Computed values

ωB97X-D3(BJ) gives gaseous MgCpPh (name: (cyclopentadienyl)(phenyl)magnesium) a zero point energy (ZPE) of 4.771 eV.

ωB97X-D3(BJ) predicts that gaseous Hf(NMe2)3(NSi2H6) (name: tris(dimethylamido)(disilylamido)hafnium) has a zero point energy (ZPE) of 8.252 eV.

ωB97X-D3(BJ) gives gaseous Fe(cod)⁻ (quartet, anion of: (1,5-cyclooctadiene)iron) (remark: a ground state's spin is unsure; more diffuse functions might bind the anion more) a zero point energy (ZPE) of 4.890 eV.

ωB97X-D3(BJ) gives gaseous WCl5(thf)⁻ (triplet, anion of: pentachloro(tetrahydrofuran)tungsten) a zero point energy (ZPE) of 3.438 eV.

ωB97X-D3(BJ) predicts that gaseous VCp(OH) (name: (cyclopentadienyl)(hydroxo)vanadium) has a zero point energy (ZPE) of 2.660 eV.

ωB97X-D3(BJ) predicts that gaseous Cr(C2Me2)(CO)4⁺ (doublet, cation of: (2-butyne)tetracarbonylchromium) has a zero point energy (ZPE) of 3.293 eV.

ωB97X-D3(BJ) gives gaseous ScCl2(NEt2) (name: dichloro(diethylamido)scandium) a zero point energy (ZPE) of 3.847 eV.

ωB97X-D3(BJ) predicts that gaseous Si(OMe)3(dmae)⁺ (doublet, cation of: (2-dimethylaminoethoxy)trimethoxysilane) has a zero point energy (ZPE) of 7.493 eV.

ωB97X-D3(BJ) gives gaseous MgPh2 (name: diphenylmagnesium) a zero point energy (ZPE) of 4.940 eV.

ωB97X-D3(BJ) gives gaseous PCl2(hmds) (name: (bis(trimethylsilyl)amino)dichlorophosphine) a zero point energy (ZPE) of 6.432 eV.

ωB97X-D3(BJ) predicts that gaseous PtCl2(PMe3)⁻ (doublet, anion of: dichloro(trimethylphosphine)platinum) has a zero point energy (ZPE) of 3.193 eV.

ωB97X-D3(BJ) gives gaseous Mo(CO)4(py) (name: tetracarbonyl(pyridine)molybdenum) a zero point energy (ZPE) of 3.407 eV.